Crystal; Symmetry; Case; Method; Result
tetragonal Zr₄RhBi₂; I4/mcm, no. 140; -; r2SCAN; "reflectivity for light of wavelength 450 nm 43 %; reflectivity for light of wavelength 550 nm 46 %; reflectivity for light of wavelength 633 nm 50 %; reflectivity for light of wavelength 650 nm 50 %"
orthorhombic V₃Rh₃Pt₂; Pmmm, no. 47; -; r2SCAN; "shear modulus 136 GPa; Young's modulus 338 GPa; Poisson coefficient 0.25; density 12.7 g/cm3; B 221 GPa; universal anisotropy 0.56"
CrGeNbO6; P42nm; -; r²SCAN+U; average spin moment m_s per Cr site including the moments it induces 3 μB
Sr3YIrO6; R-3c; -; r2SCAN; "shear modulus 62.9 GPa; Young's modulus 160 GPa; Poisson coefficient 0.28; density 6.76 g/cm3; B 118 GPa; universal anisotropy 0.35"
monoclinic Na₂Ca₂NpO₆; C2/m, no. 12; 237Np Mössbauer spectrum; r2SCAN; isomeric shift of Np referred to NpAl₂ -61 mm/s
tetragonal LaNiPtAl₂; P4/nmm, no. 129; -; r2SCAN; "electronic density of states N(E_F) with SO coupling 0.68 per eV per atom; SOC-corrected cohesive energy 5.04 eV/atom"
monoclinic FrKMnCl₄; P2₁/m, no. 11; -; r²SCAN+U+rVV10; "E_hull 52 meV/atom; density 3.51 g/cm3; E_form (SOC) -1.983 eV/atom"
orthorhombic Ca₆PdAg₅; Cmmm, no. 65; -; r2SCAN; "Ca–Pd nearest-neighbor distance 3.10 Å; Ca–Ag nearest-neighbor distance 3.13 Å"